Simulation summary

We ran HSE06 on the point defect Pb_In (next to 1 As and 3 P) in In₂Ga₄PAs₅ (space group #156) (25% Pb doping) (remark: doubtful: the cell isn't fully relaxed) and found that its calculated energy of the lowest unoccupied state relative to the highest occupied state is 0.000 eV, its total magnetic moment per cell is 1 μB and its largest single-site spin moment (m_max) is 0.218 μB.
When a neutral Sn vacancy (site 2 of 3) in Sn5Ge11 (space group P-4m2) (32-atom cell) is calculated with PBEsol, the calculated energy of the lowest unoccupied state relative to the highest occupied state is 0.000 eV.
We ran MS1 on ordered Sn₀.₂₅Si₀.₂₅Ge₀.₅ (space group #25) and found that its calculated energy of the lowest unoccupied state relative to the highest occupied state is 0.130 eV.
When the point defect C_N (site 2 of 6) in Ga₂AlN₃ (space group #156) (16.7% C doping) is calculated with HSEsol, the calculated energy of the lowest unoccupied state relative to the highest occupied state is 0.000 eV.